Calculated properties

* Hg₂Zn₃S₄Se (space group R3m): Stillinger-Weber (force field) bulk modulus 82 GPa
* WMoAl₁₀ (space group P312): PET-MAD-S 1.6 (machine-learned potential) bulk modulus 127 GPa
* rock-salt SnP (space group Fm-3m): r²SCAN bulk modulus 82 GPa
* MoSeTe (space group R3m): MACE-MPA-0+D3(BJ) (machine-learned potential) bulk modulus 53 GPa
* NaCl-type caesium iodide: PBE+D4 bulk modulus 10 GPa; vs measured: CsI (CsCl structure, Pm-3m): bulk modulus = 12.8 GPa (298 K, adiabatic)
* Fe₂CoNi (space group Imm2): MEAM (force field) bulk modulus 201 GPa
* Na₆I₅Cl (space group C2/m): SevenNet-0 (machine-learned potential) bulk modulus 15 GPa
* AlIn₂GaN₄ (space group Pm): PBE bulk modulus 144 GPa